Calculated properties

Crystal; Space group; Functional; Average DOS within approximately ±0.4 eV of the Fermi level [states/eV per atom]
hexagonal Ta₂NbMoSe₈; P-6m2; optB86b-vdW; 0.552